We ran PET-OMat-S+D3(BJ) (machine-learned potential) on substitutional As on the Se site in ordered GaSe0.5S0.5 [P-6m2] (1/8 substitution) and found that its substitutional energy is 1.52 eV.